Calculated properties

We ran HISS on Be-site B in wurtzite BeO (total magnetization (μB): 1 for q = -2, 0 for q = -3, metastable minimum for q = -3) (remark: it has rearranged away from the named sites; one charge is never the lowest (negative U); this method missed its lab check) and found that its (-2/-3) charge transition level above the VBM is 9.08 eV and its (-2/-3) charge transition level below the CBM is 1.76 eV.

We ran DD-r²SCAN on a native O interstitial paired with In-site Sn in cubic In2O3 (lowest-energy configuration for each charge state) (remark: not checked against measurements) and found that its (+1/-1) charge transition level above the VBM is 2.49 eV, its shift per unit pressure of the (+1/-1) defect level measured from the valence band edge, ET − EV is -3 meV/GPa and its linear pressure coefficient of E_CBM − ε(+1/-1) is 38 meV/GPa.

We ran hybrid DFT (HSE06) on the O vacancy paired with Hf-site Ta in ordered Hf0.5Zr0.5O2 (space group Pc) (ordered alloy, lowest-energy configuration for each charge state) (remark: its two charges lie on unlike sites or axes; not checked against measurements) and found that its (+3/+1) charge transition level above the VBM is 3.55 eV, its shift per unit pressure of the (+3/+1) defect level measured from the valence band edge, ET − EV is -17 meV/GPa and its linear pressure coefficient of E_CBM − ε(+3/+1) is 28 meV/GPa.

When Ti-site Pt in tetragonal SrTiO3 (overall spin moment 1 μB when the defect charge is +1, 0 μB when it is 0) is calculated with DD-r²SCAN (remark: depends on the cell's size; the host itself traps this carrier about as well; may include a distortion of the host itself), the (+1/0) charge transition level above the VBM is 0.78 eV and the (+1/0) charge transition level below the CBM is 2.97 eV.

When S-site N in ordered ZnSe0.25S0.75 (space group P-43m) (chemically ordered alloy) is calculated with DD-RSH-CAM (remark: a charge may not be stable; this method missed its lab check), the (+3/+2) charge transition level above the VBM is 0.08 eV, the (+3/+2) charge transition level below the CBM is 3.62 eV, the (+2/+1) charge transition level above the VBM is 0.25 eV and the (+2/+1) charge transition level below the CBM is 3.45 eV.

We ran r²SCAN with HSE06 band edges on interstitial Fe in C-type Dy2O3 (remark: a lower state may be missing; less sure for a partly filled d or f shell; an unsure finite-size correction; the host's gap may be too narrow) and found that its (+3/+2) charge transition level above the VBM is 2.04 eV and its (+3/+2) charge transition level below the CBM is 3.41 eV.

When B-site K in zinc-blende BP is calculated with r²SCAN with HSE06 band edges (remark: not converged with the cell's size; a charge may not be stable), the (-1/-2) charge transition level above the VBM is 1.76 eV and the (-1/-2) charge transition level below the CBM is 0.20 eV.

We ran hybrid DFT (HSE06) on O-site C in A-type La2O3 (total magnetization (μB): 1 for q = +5, 0 for q = +4, metastable minimum for q = +4) (remark: one charge is never the lowest (negative U); an unsure charge correction) and found that its (+5/+4) charge transition level above the VBM is 2.48 eV and its (+5/+4) charge transition level below the CBM is 2.76 eV.